Computed values

CsRbWS4 (P21/m); r2SCAN+rVV10 shifted to the HSE06 gap; photon energy at which the direct absorption coefficient reaches 1 μm⁻¹ 3.04 eV; calculated onset–gap separation (E_onset − E_gap) 0.04 eV; photon energy at which the direct absorption coefficient reaches 10 μm⁻¹ 3.26 eV; α_direct at λ = 589 nm 0.00 per μm; ideal solar cell efficiency for a 0.5 μm thick absorber with direct absorption only 4.0 %
SrPb2Br6·5H2O (C2/c); r²SCAN; electron effective mass at 3° from [10−1] 1.2 m_0; electron m* (∥ b) 1.5 m_0; electron m* at 20° relative to the a–b plane normal 2.4 m_0
Ba6AuIn (R-3); r²SCAN; electronic density of states N(E_F) with SO coupling 0.92 per eV per atom
NaBaAgSnSe₄ (I-4), 119Sn Mössbauer spectroscopy; r2SCAN+rVV10; Sn isomer shift δ (vs. CaSnO₃ or SnO₂) 1.56 mm/s; nuclear quadrupole splitting of Sn -0.16 mm/s; Sn-site V_zz 1.90 ×10²¹ V/m²; electric field gradient asymmetry η at the tin nucleus 0.00
Bi₃SbO₇ (C222₁); r²SCAN; ΔE_f -1.39 eV per atom
PrFeSi₂ (Cmcm); r²SCAN; C11 179 GPa; C12 56.6 GPa; C13 61.9 GPa; C22 178 GPa; C23 73.4 GPa; C33 179 GPa
Ca₃Ni₇Pt₂ (R-3m); r²SCAN; distance between nearest nickel atoms 2.49 Å; shortest Ni–Pt distance 2.52 Å; shortest Ca–Ni distance 2.88 Å; shortest Ca–Pt distance 2.91 Å
La₂PdGe₃ (Fmmm); r²SCAN; absorption cross section per unit volume of a small sphere in water from 400 to 700 nm 13 μm²/μm³; absorption cross section per unit volume of a small sphere in water from 700 to 1350 nm 4.9 μm²/μm³
Sr₂Ir₃O₈ (C2/m); HSE; max. abs. magnetic moment per Ir atom (within atomic spheres) 0.46 Bohr magnetons; max. abs. magnetic moment per O atom (within atomic spheres) 0.17 Bohr magnetons
BaNbV₂O₈ (P-3m1); r2SCAN+U; Ba-site V_zz -13.3 ×10²¹ V/m²; electric field gradient asymmetry η at the barium nucleus 0.00; size of the Ba NMR quadrupolar coupling C_Q 76.0 MHz; highest-frequency Ba NQR line 38.0 MHz; Nb-site V_zz -1.23 ×10²¹ V/m²; electric field gradient asymmetry η at the niobium nucleus 0.00
ScNi₁₅Zn₄ (P4/mmm); r²SCAN; density of states at the Fermi energy 0.65 per eV per atom
Cs₃PaPu₂Se₆ (C2/m); r2SCAN+rVV10; 6d-projected local density of states at the Fermi level per eV per protactinium atom 0.38; 5f-projected local density of states at the Fermi level per eV per protactinium atom 0.78; 6d-projected local density of states at the Fermi level per eV per plutonium atom 0.21; 5f-projected local density of states at the Fermi level per eV per plutonium atom 3.96; 4p-projected local density of states at the Fermi level per eV per selenium atom 0.025
Mg₁₄AlSb (Amm2); r²SCAN; bandwidth of hyperbolic dispersion 0.00 eV; average interband ε₂ between 800 and 2500 nm 89
Ce₂CdZnAs₂O₂ (P-4m2); r2SCAN shifted to the HSE06 gap; long-wavelength refractive index 2.91; electronic dielectric constant 8.49; n at 589 nm 3.44; Δn (long-wavelength limit) 0.022; birefringence at 589 nm 0.036; photon energy at which the direct absorption coefficient reaches 1 μm⁻¹ 1.96 eV
C₆H₁₆ClN (P31c); r2SCAN+rVV10; C11 24.8 GPa; C12 11.4 GPa; C13 3.2 GPa; C33 30.3 GPa; C44 0.6 GPa; C15 0.1 GPa
CoNi₂ (I4₁/amd); r²SCAN; plasma energy 6.41 eV; Fermi velocity v_F (rms) 4.68 ×10⁵ m/s; ρ_0λ product 7.96 ×10⁻¹⁶ Ω m²; ω_p,min 6.36 eV; largest principal plasma frequency 6.44 eV; ρ_0λ along the best axis 7.37 ×10⁻¹⁶ Ω m²